{"formula": "polar orthorhombic HfO2", "sg": "Pca21, No. 29", "xc": "r²SCAN", "high-frequency dielectric constant ε∞ (r2SCAN)": 4.70, "measured": "HfO2 (phase not stated): electronic permittivity = 4 (refractive index squared)"}
{"formula": "Ga2Si3O8", "sg": "P-1, No. 2", "xc": "r²SCAN", "density [g/cm³]": 3.14, "cohesive energy [eV/atom]": 5.80}
{"formula": "monazite LaPO4", "case": "start: r²SCAN", "xc": "G0W0 from r²SCAN", "minimum direct G0W0 band gap (r2SCAN starting point) [eV]": 9.22, "ΔEg (direct minus fundamental, G0W0 from r²SCAN) [eV]": 0.12, "measured": "band gap = 8.7 eV"}
{"formula": "La2PBr2", "sg": "P-3m1, No. 164", "xc": "vdW-DF3-opt2", "density [g/cm³]": 5.03, "energy relative to the most stable decomposition products [meV atom⁻¹]": -14, "DOS at EF [per eV per atom]": 0.35}